Computed values

r²SCAN predicts that Ru at the Σ5 (001) twist grain boundary in fcc Rh (substituting for Rh, 1.38 solute atoms per nm²) has a shortest Ru-Rh distance of 2.61 Å, a Bader charge of the Ru solute of 0.25 e and an expansion normal to the boundary, relative to the clean one of -0.01 Å.